Simulation summary

We ran r²SCAN on r²SCAN+rVV10 geometries on a free-standing (001) film of 6 cation layers cut from antipolar orthorhombic (Pbca) Hf0.5Zr0.5O2 (indexed on a 10.0 × 5.2 × 5.1 Å cell, Hf and Zr in alternate planes, bare, doped with 1 Si for Hf per 53 Å² cell, dopants in the second cation layer) (remark: not checked against measurements) and found that its reaction energy for Si doping from alpha-cristobalite, expelling monoclinic-phase HfO$_2$ is 0.765 eV per Si and its doping-induced change in the vacuum level difference (dopant-side surface minus opposite surface) is 0.99 eV.